Computed values

When AgCdCu (Imma) is calculated with PBEsol, the maximum distance from Cd to its first-shell neighbors is 3.245 Å. When Cd4S3Se (Amm2) is calculated with PBE, the maximum distance from Cd to its first-shell neighbors is 2.660 Å. When Cd3Te4Zn (Cm) (-1.5% equibiaxial strain in (001)) is calculated with r2SCAN, the maximum distance from Cd to its first-shell neighbors is 2.849 Å and the lattice strain Δd/d0 of the (001) planes is 1.587 %. When Cd13Fe (C2/m) (uniaxially strained by +3% along [010]) is calculated with PBEsol, the maximum distance from Cd to its first-shell neighbors is 3.618 Å and the mean ε_trans is -1.121 %. When CdO6Sn5 (Pmm2) (+1% equibiaxial strain in (001)) is calculated with PBE+D3(BJ), the maximum distance from Cd to its first-shell neighbors is 2.350 Å and the lattice strain Δd/d0 of the (001) planes is -0.416 %. We ran PBE on CdLi2O4Si (C222_1) (uniaxially strained by +1% along [001]) and found that its maximum distance from Cd to its first-shell neighbors is 2.235 Å and its mean ε_trans is -0.339 %. When Cd3S4Zn (Pm) (+0.5% equibiaxial strain in (001)) is calculated with PBEsol, the maximum distance from Cd to its first-shell neighbors is 2.551 Å and the lattice strain Δd/d0 of the (001) planes is -0.424 %. We ran PBE on Ag2CdTl (Pmm2) and found that its maximum distance from Cd to its first-shell neighbors is 3.321 Å. We ran PBE on CdPb5Te6 (C2/m) (uniaxially strained by +4.5% along [010]) and found that its maximum distance from Cd to its first-shell neighbors is 3.199 Å and its mean ε_trans is -1.349 %. When CdZnSn4O10 (Amm2) (-2% biaxial strain in the (010) plane) is calculated with r2SCAN, the maximum distance from Cd to its first-shell neighbors is 2.416 Å and the lattice strain Δd/d0 of the (010) planes is 2.029 %. We ran PBE on CdMgO4Zn2 (Cm) (+1% equibiaxial strain in (001)) and found that its maximum distance from Cd to its first-shell neighbors is 2.210 Å and its lattice strain Δd/d0 of the (001) planes is -1.131 %. When CdMgTe4Zn2 (Pmm2) (uniaxially strained by +3% along [010]) is calculated with PBE, the maximum distance from Cd to its first-shell neighbors is 2.863 Å and the mean ε_trans is -0.881 %. When CdMg6O8Zn (P2/m) (+1.5% equibiaxial strain in (010)) is calculated with r2SCAN, the maximum distance from Cd to its first-shell neighbors is 2.293 Å and the lattice strain Δd/d0 of the (010) planes is -0.775 %. We ran r2SCAN on CdSnSi2O6 (C2/c) (-2.4% biaxial strain in the (001) plane) and found that its maximum distance from Cd to its first-shell neighbors is 2.361 Å and its lattice strain Δd/d0 of the (001) planes is 1.394 %. When Cd3SbAs (Cmme) (at 1.5 GPa) is calculated with PBEsol, the maximum distance from Cd to its first-shell neighbors is 3.504 Å and the (V − V0)/V0 is -3.860 %. When Cd3Mg4O7 (Imm2) (-1% uniaxial strain along [010]) is calculated with r2SCAN, the maximum distance from Cd to its first-shell neighbors is 2.221 Å and the mean ε_trans is 0.353 %.